1. reaction Mo(PhEt)2* → Mo(cyclo[C(CHCH3)CHCHCHCHCH])(PhEt)* + H* on Mo(110) precovered with 9.1 O per nm², 1.75 nm² cell, PhEt: ethylbenzene: r2SCAN+rVV10//rev-vdW-DF2 (remark: the same calculation in rev-vdW-DF2 missed its lab check on clean surfaces' barriers) reverse E_a relative to isolated adsorbed products 2.70 eV